According to PBEsol on HSE06 geometries, a C dangling bond (backed by three Si) (charge -1; 0.8 Å into the 4H-SiC from the interface; nearest its centre are C at 0.0 Å, Si at 1.8 Å and Si at 1.8 Å) in a stack of SiO$_2$ on (11$\bar{2}$0) 4H-SiC (remark: atoms' shifts narrowly missed their lab check; one small model of the interface) has a change in C 1s binding energy on introducing the defect (initial-state model, 4-atom average at 3.1 Å from the defect centre) of -0.54 eV, an initial-state O 1s XPS shift produced by the defect at a single atomic site 3.1 Å from its center of -0.63 eV, an initial-state Si 2p XPS shift produced by the defect at a single atomic site 3.1 Å from its center of -0.50 eV and an initial-state Si 2p XPS shift produced by the defect at a single atomic site 3.2 Å from its center of -0.57 eV.